DFT results

Compound, Space group, Functional, Result
RbCuMnSe2S, P2_1/m, r2SCAN meta-GGA, nearest neighbours (Cu–S) 2.31 Å; nearest neighbours (Mn–S) 2.38 Å; nearest neighbours (Cu–Se) 2.42 Å; nearest neighbours (Mn–Se) 2.53 Å; nearest neighbours (Rb–S) 3.34 Å
Ti3W2O12, Pbcn, r2SCAN meta-GGA, nearest neighbours (Ti–O) 1.76 Å; nearest neighbours (W–O) 1.86 Å
Cu3Ta14S24, P1, r2SCAN meta-GGA, nearest neighbours (Cu–S) 2.19 Å; nearest neighbours (Ta–S) 2.44 Å
Ni19Ge12, C2, r2SCAN meta-GGA, nearest neighbours (Ni–Ge) 2.32 Å
GdPdAl, Pnma, r2SCAN meta-GGA, nearest neighbours (Pd–Al) 2.60 Å; nearest neighbours (Gd–Pd) 2.85 Å
Cs3MnF7, P4/mbm, r2SCAN+U, nearest neighbours (Mn–F) 1.81 Å; nearest neighbours (Cs–F) 2.99 Å
ScCoGa, C2/m, r2SCAN meta-GGA, nearest neighbours (Co–Co) 2.21 Å; nearest neighbours (Co–Ga) 2.43 Å; nearest neighbours (Sc–Co) 2.78 Å
K4NaCe3Se8, R-3m, r2SCAN+rVV10, nearest neighbours (Ce–Se) 2.88 Å; nearest neighbours (Na–Se) 3.02 Å; nearest neighbours (K–Se) 3.23 Å
BaSrNp2O6, Cmmm, r2SCAN meta-GGA, nearest neighbours (Np–O) 2.22 Å; nearest neighbours (Sr–O) 2.72 Å; nearest neighbours (Ba–O) 2.75 Å
Mn5Co6Ga, Cmmm, r2SCAN meta-GGA, nearest neighbours (Mn–Co) 2.43 Å; nearest neighbours (Co–Ga) 2.48 Å
La4PBr5, C2/m, r2SCAN+rVV10, nearest neighbours (La–P) 2.79 Å; nearest neighbours (La–Br) 3.04 Å
Tc3Te4Cl, P-1, r2SCAN+rVV10, nearest neighbours (Tc–Cl) 2.40 Å; nearest neighbours (Tc–Tc) 2.64 Å; nearest neighbours (Tc–Te) 2.67 Å
Ba4InP4, P4_2/nmc, r2SCAN+rVV10, nearest neighbours (In–P) 2.58 Å; nearest neighbours (Ba–P) 3.27 Å
Mn4Au2CN, P-3m1, r2SCAN meta-GGA, nearest neighbours (Mn–C) 2.04 Å; nearest neighbours (Mn–N) 2.06 Å; nearest neighbours (Mn–Au) 2.79 Å
Ba4SiI3, P2/c, r2SCAN+rVV10, nearest neighbours (Ba–Si) 3.16 Å; nearest neighbours (Ba–I) 3.48 Å
Tl2CaCl4, Pbca, r2SCAN+rVV10, nearest neighbours (Ca–Cl) 2.70 Å; nearest neighbours (Tl–Cl) 3.10 Å
RbTlNbBr6, C2/c, r2SCAN+rVV10, nearest neighbours (Nb–Br) 2.57 Å; nearest neighbours (Tl–Br) 3.23 Å; nearest neighbours (Rb–Br) 3.36 Å
Ca4Al5Ge6, Cmc2_1, r2SCAN meta-GGA, nearest neighbours (Al–Ge) 2.51 Å; nearest neighbours (Ge–Ge) 2.56 Å; nearest neighbours (Ca–Ge) 2.97 Å
Am2Pd3AuSi4, P-4m2, r2SCAN meta-GGA, nearest neighbours (Si–Si) 2.35 Å; nearest neighbours (Pd–Si) 2.47 Å; nearest neighbours (Au–Si) 2.52 Å; nearest neighbours (Am–Si) 3.19 Å
thallium tetrafluoroaluminate, I4/mcm, r2SCAN meta-GGA, nearest neighbours (Al–F) 1.77 Å; nearest neighbours (Tl–F) 2.91 Å
HfNi6Sn, P4/mmm, r2SCAN meta-GGA, nearest neighbours (Hf–Ni) 2.61 Å; nearest neighbours (Ni–Ni) 2.61 Å; nearest neighbours (Ni–Sn) 2.61 Å
NaNp2F8, P-1, r2SCAN+U, nearest neighbours (Np–F) 2.29 Å; nearest neighbours (Na–F) 2.32 Å
Pb2InGeS5, Cmc2_1, r2SCAN meta-GGA, nearest neighbours (Ge–S) 2.23 Å; nearest neighbours (In–S) 2.55 Å; nearest neighbours (Pb–S) 2.82 Å
LaCe3O4Br4, Amm2, r2SCAN+rVV10, nearest neighbours (Ce–O) 2.35 Å; nearest neighbours (La–O) 2.39 Å; nearest neighbours (Ce–Br) 3.25 Å
AuZn2Ga8, C2/m, r2SCAN meta-GGA, nearest neighbours (Zn–Ga) 2.57 Å; nearest neighbours (Ga–Ga) 2.60 Å; nearest neighbours (Au–Ga) 2.63 Å
K2ThSb2O6, P-3m1, r2SCAN+rVV10, nearest neighbours (Sb–O) 1.94 Å; nearest neighbours (Th–O) 2.29 Å; nearest neighbours (K–O) 2.88 Å
Tl2BiNpS4, P2/m, r2SCAN+rVV10, nearest neighbours (Np–S) 2.81 Å; nearest neighbours (Bi–S) 2.83 Å; nearest neighbours (Tl–S) 3.19 Å
Ca2Mg4Zn3, C2/m, r2SCAN meta-GGA, nearest neighbours (Zn–Zn) 2.55 Å; nearest neighbours (Mg–Zn) 2.71 Å; nearest neighbours (Mg–Mg) 2.76 Å; nearest neighbours (Ca–Zn) 3.14 Å
samarium(III) iodate, P2_1/c, r2SCAN meta-GGA, nearest neighbours (I–O) 1.79 Å; nearest neighbours (Sm–O) 2.31 Å
La4ZnIn3, P4/mmm, r2SCAN meta-GGA, nearest neighbours (La–Zn) 3.24 Å; nearest neighbours (La–In) 3.42 Å
Sc5AuZn4, P4/mmm, r2SCAN meta-GGA, nearest neighbours (Sc–Zn) 2.86 Å; nearest neighbours (Sc–Au) 2.91 Å
CuAu-I-type GaSb0.5As0.5, -, r2SCAN+rVV10, nearest neighbours (Ga–As) 2.49 Å; nearest neighbours (Ga–Sb) 2.61 Å